Simulation summary

According to ωB97X-D3(BJ), gas-phase ligand exchange between SiCl(CH3)3 and BH3 to form SiH(CH3)3 and BH2Cl has a reaction entropy at 298 K and 1 bar of 15.2 J/(mol K) and a zero-point contribution to the reaction enthalpy of 3.6 kJ/mol. According to ωB97X-D3(BJ), the insertion channel of the gas-phase SiCl2 + GeCl4 reaction leading to GeCl3SiCl3 has a reaction entropy at 298 K and 1 bar of -163.2 J/(mol K) and a zero-point contribution to the reaction enthalpy of 6.0 kJ/mol. At the ωB97X-D3(BJ) level, gas-phase ligand exchange between SnCl4 and BH3 to form SnHCl3 and BH2Cl shows a reaction entropy at 298 K and 1 bar of 26.4 J/(mol K) and a zero-point contribution to the reaction enthalpy of 2.0 kJ/mol. At the ωB97X-D3(BJ) level, SiHCl3 + HN(CH3)2 → SiCl3N(CH3)2 + H2 (gas-phase protonolysis) shows a reaction entropy at 298 K and 1 bar of -40.5 J/(mol K) and a zero-point contribution to the reaction enthalpy of -20.8 kJ/mol.